{"formula": "Ta2Pt9Ag", "sg": "#123", "xc": "r2SCAN", "lattice parameter a [Å]": 3.983, "lattice parameter c [Å]": 11.83}
{"formula": "ordered Hg0.6Zn0.4Te", "sg": "#5", "case": "Ga replacing Hg (site 2 of 2), 1 of 9 replaced", "xc": "HSE06", "remark": "doubtful: it includes the strain energy of another functional's geometry", "substitution energy [eV]": 0.64}
{"formula": "Ca2MnBr6", "sg": "C2/m", "case": "sheet, 1 layer", "xc": "HSE12s", "ionisation energy [eV]": 7.88}
{"formula": "ordered In0.25Al0.75P0.5Sb0.5", "sg": "#156", "case": "neutral In-on-P antisite defect (next to 3 Al and 1 In), relative to the pure elements, supercell of 32 atoms", "xc": "PET-OMat-S (machine-learned potential)", "formation energy [eV]": 2.40}
{"formula": "D019 Ti3Sn", "sg": "P63/mmc", "case": "Cu substituting for Sn, 1 in 6", "xc": "r2SCAN", "lattice parameter a [Å]": 5.841, "lattice parameter c [Å]": 4.732, "mean dopant-site bond length (CN = 12) [Å]": 2.862, "relative variation of the volume per atom [%]": -1.978}
{"formula": "InCrS3", "case": "neutral missing In atom in a sheet, supercell of 20 atoms", "xc": "HISS", "remark": "doubtful", "calculated largest eigenvalue gap in the neighborhood of the Fermi level [eV]": 0.777, "calculated energy of the lowest unoccupied state relative to the highest occupied state [eV]": 0.777, "net μ_spin per cell [μB]": 9, "maximum local spin moment [μB]": 3.050}
{"formula": "(10-10) Sc3RhPd2Ga3 surface", "sg": "#189", "case": "film thickness 6.3 Å", "xc": "BEEF-vdW", "electronic DOS in a window of about ±0.2 eV centered on the Fermi energy [states/eV per atom]": 0.835}
{"formula": "YTaAl", "sg": "#129", "case": "neutral missing Al atom, relative to the pure elements, supercell of 24 atoms", "xc": "r2SCAN+SOC", "formation energy [eV]": 2.61}
{"formula": "Cs2PbSn2Te4", "sg": "#12", "xc": "PET-MAD-S 1.6 (machine-learned potential)", "remark": "without LO-TO splitting", "highest-frequency Γ mode without LO–TO splitting [cm^-1]": 156}
{"formula": "InAl2NP2", "sg": "#44", "xc": "HSE06", "bulk modulus B [GPa]": 105}
{"formula": "Mg5PdZn2", "sg": "#69", "case": "Au replacing Pd, 1 of 8 replaced", "xc": "PBEsol", "lattice parameter a [Å]": 9.800, "b-axis length [Å]": 9.881, "lattice parameter c [Å]": 12.22, "mean dopant-site bond length (CN = 10) [Å]": 2.926, "relative variation of the volume per atom [%]": 0.333}
{"formula": "ordered GeSe0.375S0.125Te0.5", "case": "isolated sheet", "xc": "PET-MAD-S 1.6 (machine-learned potential)", "remark": "doubtful: it relaxed to a cell whose proportions differ from the given one's by over 8%", "mixing energy relative to isostructural Ge2SeTe and Ge2STe sheets [meV atom⁻¹]": -0.147}
{"formula": "β2-Na2ThF6", "xc": "HSE06", "calculated largest eigenvalue gap in the neighborhood of the Fermi level [eV]": 9.023, "calculated energy of the lowest unoccupied state relative to the highest occupied state [eV]": 9.023}
{"formula": "CN", "sg": "#58", "case": "Be replacing N, 1 of 16 replaced", "xc": "r2SCAN", "substitution energy [eV]": 2.41}
{"formula": "MgPbSSe", "sg": "#187", "xc": "SevenNet-0 (machine-learned potential)", "cell volume per atom [Å³ per atom]": 23.9}
{"formula": "Ti5Mo", "sg": "P-1", "case": "(110) surface, 7.9 Å film", "xc": "HSEsol", "electronic DOS in a window of about ±0.2 eV centered on the Fermi energy [states/eV per atom]": 0.860}